{"formula": "substitutionally Te-doped Σ9 (221)[1-10] symmetric tilt boundary in fcc Cu", "case": "uniaxial tensile strain along the GB normal at 0 K with fixed transverse dimensions, one tellurium atom per 0.39 nm² of GB, bicrystal of 80 sites, 5.1 Å wide at its narrowest, 12 Å between GBs", "xc": "RPBE", "remark": "not checked against measurements", "change in the ideal tensile strength from the clean boundary's [%]": -35.3}